DFT results

amorphous GaZnO_x (Ga/Zn = 1/1), Ga atom (bonded to 5 O at 1.88 to 2.18 Å), melt-quench model no. 6, without defects by r²SCAN with semicore states (remark: such values missed their lab check; a learned potential made the glass) -> gallium-71 quadrupolar coupling C_Q -18.4 MHz
amorphous Ga2O3, Ga atom (bonded to 4 O; 3.49 Å from the defect) at interstitial H (charge +1; as a hydroxyl; nearest metals Ga at 2.4 Å, Ga at 2.4 Å, Ga at 2.6 Å, Ga at 2.7 Å and Ga at 3.4 Å) by DFT-r2SCAN (remark: such values missed their lab check; a learned potential made the glass) -> gallium-71 quadrupolar coupling C_Q 26.3 MHz, quadrupolar asymmetry parameter ηQ 0.16
amorphous In-Ga oxide (In:Ga = 1:5), Ga atom (bonded to 4 O at 1.79 to 1.91 Å) (the higher in coupling of 2 such), defect-free, quenched sample 3 by LAK on r²SCAN geometries (remark: such values missed their lab check; a learned potential made the glass) -> gallium-71 quadrupolar coupling C_Q 18.1 MHz
a-InGaZnO (In:Ga:Zn = 1:4:1), Ga atom (bonded to 4 O at 1.82 to 1.89 Å), melt-quench model no. 8, without defects by LAK on r²SCAN geometries (remark: such values missed their lab check; a learned potential made the glass) -> gallium-71 quadrupolar coupling C_Q 20.4 MHz
amorphous GaZnO_x (Ga/Zn = 1/2), Ga atom (bonded to 4 O; 3.62 Å from the defect) at an O vacancy holding two H (charge 0; as two H on metals; the missing O was bonded to 1 Ga and 3 Zn; nearest metals Ga at 1.8 Å, Zn at 2.1 Å, Zn at 2.2 Å, Zn at 3.1 Å and Zn at 3.2 Å) by LAK on r²SCAN geometries (remark: such values missed their lab check; a learned potential made the glass; includes a lasting rearrangement of the glass) -> gallium-71 quadrupolar coupling C_Q 11.2 MHz
a-InGaZnO (In:Ga:Zn = 1:2:1), Ga atom (with a share of the trapped electrons; neighbours O at 1.93, 1.94, 1.97 and 2.06 Å; nearest metal In at 2.72 Å; 1.79 Å from the defect) at an O vacancy with one H 3.3 Å away (charge -1; as H on metal; the missing O was bonded to 2 Ga and 1 Zn; the metals nearest to the vacant site are In at 1.5 Å, Ga at 1.8 Å, Zn at 2.1 Å, In at 3.2 Å and Ga at 3.3 Å) by HSE06 on r²SCAN geometries (remark: such values missed their lab check; a learned potential made the glass; metals trap two of the electrons, and in HSE06 such forms are almost never as stable as charge +1) -> gallium-71 quadrupolar coupling C_Q 6.7 MHz, quadrupolar asymmetry parameter ηQ 0.74
amorphous In-Ga-Zn oxide (In:Ga:Zn = 1:1:2), Ga atom (bonded to 4 O; 3.07 Å from the defect) at an O vacancy (charge +2; the missing O was bonded to 1 In and 2 Zn; nearest metals Zn at 2.0 Å, Zn at 2.4 Å, In at 2.7 Å, Ga at 3.1 Å and Ga at 3.5 Å) by HSE06 on r²SCAN geometries (remark: such values missed their lab check; a learned potential made the glass) -> gallium-71 quadrupolar coupling C_Q 33.5 MHz
a-InGaZnO (In:Ga:Zn = 3:2:1), Ga atom (neighbours O at 1.84, 1.87, 1.87 and 1.89 Å; nearest metal Ga at 3.15 Å; 1.72 Å from the defect) at an O vacancy (charge +2; the missing O was bonded to 1 In and 2 Ga; nearest metals Ga at 1.7 Å, In at 2.4 Å, Ga at 2.9 Å, Ga at 3.0 Å and In at 3.4 Å) by LAK on r²SCAN geometries (remark: such values missed their lab check; a learned potential made the glass; includes a lasting rearrangement of the glass; the sign means little, as η is near 1) -> gallium-71 quadrupolar coupling C_Q -9.4 MHz, quadrupolar asymmetry parameter ηQ 0.94